Calculated properties

Task: estimate the r2SCAN+rVV10 result for C1 La2 in R-3m, rhombohedral.
Answer: average volume per atom 27.6 Å^3/atom

Task: estimate the r2SCAN meta-GGA result for Au4 Li2 Na1 in I4/mmm, tetragonal.
Answer: average volume per atom 17.9 Å^3/atom

Q: What does r2SCAN+rVV10 give for KNaAu2O4 in P-1?
A: The average volume per atom is 14.4 Å^3/atom.

Q: What does r2SCAN+rVV10 give for Cu1 I2 Li1 in P3m1, trigonal?
A: The average volume per atom is 29.0 Å^3/atom.

Task: estimate the r2SCAN meta-GGA result for orthorhombic CaHfO3.
Answer: average volume per atom 12.7 Å^3/atom

Task: estimate the r2SCAN meta-GGA result for RbInH4 in I41/a.
Answer: average volume per atom 18.6 Å^3/atom

Task: estimate the r2SCAN meta-GGA result for Ag1 Na1 Te1 in P63/mmc, hexagonal.
Answer: average volume per atom 26.4 Å^3/atom

Q: What does r2SCAN+rVV10 give for Ge1 Li5 P3 in C2/m, monoclinic?
A: The average volume per atom is 16.5 Å^3/atom.

Task: estimate the r2SCAN0 result for F6 Na1 Rb2 Tl1 in Fm-3m, cubic.
Answer: average volume per atom 16.7 Å^3/atom

Task: estimate the r2SCAN+D3 result for MgF2·3H2O in C2/m, monoclinic.
Answer: average volume per atom 8.5 Å^3/atom

Q: What does r2SCAN+rVV10 give for Cs2AuVS4 in Fddd?
A: The average volume per atom is 29.8 Å^3/atom.

Task: estimate the r2SCAN meta-GGA result for Ag1 K2 in P6/mmm, hexagonal.
Answer: average volume per atom 37.9 Å^3/atom

Task: estimate the r2SCAN meta-GGA result for Yb2Zr3O8 in C2/m.
Answer: average volume per atom 14.1 Å^3/atom

Task: estimate the r2SCAN+rVV10 result for K2 S11 Si5 in P1, triclinic.
Answer: average volume per atom 24.0 Å^3/atom

Q: What does HSE06 hybrid DFT give for S3 Se1 Sr4 in Pm-3m, cubic?
A: The average volume per atom is 28.3 Å^3/atom.

Q: What does vdW-DF-cx give for I1 La1 Ru1 in P-3m1, trigonal?
A: The average volume per atom is 30.8 Å^3/atom.